Formula  Space group  Case  Theory  Remark  Result
Pb2CdI6  P-31m  -2.25% biaxial strain in the (0001) plane  rVV10  -  energy relative to the unstrained structure 4.223 meV per atom; avg. in-plane stress (+ = tension) -0.752 GPa
Ba2InO3Br  P4/nmm  -2% biaxial strain in the (001) plane  r2SCAN  -  energy relative to the unstrained structure 7.844 meV per atom; avg. in-plane stress (+ = tension) -3.153 GPa
ordered In0.75Al0.25As0.5Sb0.5  Pmm2  +2% [010] uniaxial strain  PBEsol  -  energy relative to the unstrained structure 2.485 meV per atom; uniaxial stress σ (positive in tension) 1.325 GPa
PbSe2  I4/mcm  +1.5% uniaxial strain along [100]  LDA  -  energy relative to the unstrained structure 0.673 meV per atom; uniaxial stress σ (positive in tension) 0.579 GPa
CoSb2-type IrN2  -  (010) plane strained biaxially by +2.4%, remaining dimensions unchanged  CHGNet 0.3.0 (machine-learned potential)  doubtful  energy relative to the unstrained structure 19.25 meV per atom; avg. in-plane stress (+ = tension) 12.25 GPa
SnSi7  Cm  -0.8% biaxial strain in the (001) plane  r2SCAN  -  energy relative to the unstrained structure 1.588 meV per atom; avg. in-plane stress (+ = tension) -1.478 GPa
B3 BeTe  -  under +1.5% shear between [110] and [001]  r2SCAN  -  energy relative to the unstrained structure 0.829 meV per atom; tangential stress 0.779 GPa
MgMoN2  P63/mmc  -1% [0001] uniaxial strain  PET-OMAD-S (machine-learned potential)  -  energy relative to the unstrained structure 1.687 meV per atom; uniaxial stress σ (positive in tension) -5.658 GPa
Cd5ZnSSe5  R3  under biaxial strain of +0.5% in the (0001) plane  Stillinger-Weber (force field)  -  energy relative to the unstrained structure 0.482 meV per atom; avg. in-plane stress (+ = tension) 0.586 GPa
YSc2InN4  Pmm2  (010) plane strained biaxially by +2%, remaining dimensions unchanged  PBEsol  -  energy relative to the unstrained structure 12.51 meV per atom; avg. in-plane stress (+ = tension) 7.930 GPa
Rb2NaInF6  I4/m  under biaxial strain of +2.4% in the (110) plane  BLYP+D3(BJ)  doubtful  energy relative to the unstrained structure 4.702 meV per atom; avg. in-plane stress (+ = tension) 1.791 GPa
CsC2O2  C2/m  +2.4% [010] uniaxial strain  MACE-MPA-0 (machine-learned potential)  doubtful: it relaxed to a cell whose proportions differ from the given one's by over 8%  energy relative to the unstrained structure 0.841 meV per atom; uniaxial stress σ (positive in tension) 0.549 GPa
YTeH  P-6m2  -3.6% [0001] uniaxial strain  r2SCAN  -  energy relative to the unstrained structure 11.32 meV per atom; uniaxial stress σ (positive in tension) -5.088 GPa
TiCuB  Cmcm  -2.25% biaxial strain in the (001) plane, other dimensions held  MACE-MPA-0 (machine-learned potential)  -  energy relative to the unstrained structure 14.77 meV per atom; avg. in-plane stress (+ = tension) -10.39 GPa
MgZn4Se5  I-4m2  -1.5% biaxial strain in the (001) plane  LDA  -  energy relative to the unstrained structure 2.067 meV per atom; avg. in-plane stress (+ = tension) -1.003 GPa
ScAlCO  P63mc  -0.8% [1-100] uniaxial strain  PBEsol  -  energy relative to the unstrained structure 0.772 meV per atom; uniaxial stress σ (positive in tension) -2.533 GPa
Sc2S  P4/nmm  under biaxial strain of -0.75% in the (100) plane  PET-OMat-S (machine-learned potential)  -  energy relative to the unstrained structure 0.761 meV per atom; avg. in-plane stress (+ = tension) -0.764 GPa
In6WO12  R-3  under biaxial strain of +1.5% in the (0001) plane  PBEsol  -  energy relative to the unstrained structure 4.147 meV per atom; avg. in-plane stress (+ = tension) 3.495 GPa
O3-NaCoO2  R-3m  +1% biaxial strain in the (0001) plane  PET-MAD-S 1.6+D3(BJ) (machine-learned potential)  -  energy relative to the unstrained structure 2.189 meV per atom; avg. in-plane stress (+ = tension) 3.766 GPa
InGa2P3  P3m1  under biaxial strain of -1.6% in the (0001) plane  LDA  -  energy relative to the unstrained structure 6.312 meV per atom; avg. in-plane stress (+ = tension) -2.984 GPa
B3NP2  Imm2  +3% uniaxial strain along [010], other dimensions held  GFN1-xTB (tight binding)  -  energy relative to the unstrained structure 12.75 meV per atom; uniaxial stress σ (positive in tension) 13.48 GPa
LaLu3N2Se2F2  Cm  under biaxial strain of -0.5% in the (010) plane  PBEsol  -  energy relative to the unstrained structure 0.390 meV per atom; avg. in-plane stress (+ = tension) -0.682 GPa
Cu3N  Pm-3m  under biaxial strain of +0.8% in the (110) plane  PBEsol  -  energy relative to the unstrained structure 0.855 meV per atom; avg. in-plane stress (+ = tension) 1.374 GPa
ZrMo2O8  Pmn21  +1.6% biaxial strain in the (001) plane, other dimensions held  r2SCAN  -  energy relative to the unstrained structure 3.566 meV per atom; avg. in-plane stress (+ = tension) 1.786 GPa